At the harmonic transition-state theory on rev-vdW-DF2 level, splitting of chemisorbed SiH2Br into adsorbed SiH2 and a bromine adatom on Si-terminated TaSi2(10-12) (remark: this method missed its lab check on barriers) shows a lg(k_fwd/s⁻¹) at 200 °C of 10.7, a lg(k_fwd/s⁻¹) at 300 °C of 11.1, a lg(k_fwd/s⁻¹) at 400 °C of 11.3 and a base-10 logarithm of the per-site reverse rate constant in s⁻¹ at 300 °C and unit coverages of 6.6.
At the B2GP-PLYP-D3(BJ)//ωB97X-D3(BJ) level, the dipolar dissociation (DD) channel e⁻ + CHF2O → H⁻ + [COF2]⁺ + e⁻ (gas phase) (parent molecule: difluoromethoxy radical) (remark: not checked against measurements) shows a 0 K thermochemical limit for the reaction of 12.52 eV.